DFT results

Within DFT-r2SCAN, an O atom (bonded to 1 In and 2 Ga; 3.44 Å from the defect) at an O vacancy holding one H (charge +1; as H on metal; the missing O was bonded to 1 Ga and 3 Zn; nearest metals Ga at 1.8 Å, Zn at 2.1 Å, Zn at 2.3 Å, Zn at 2.8 Å and Zn at 2.9 Å) in a-InGaZnO4 (cooling rate 270 K/ps) (remark: such values missed their lab check; a learned potential made the glass) is found to have a nuclear quadrupole coupling constant C_Q of ¹⁷O of 4.47 MHz and a quadrupole asymmetry parameter η of 0.38.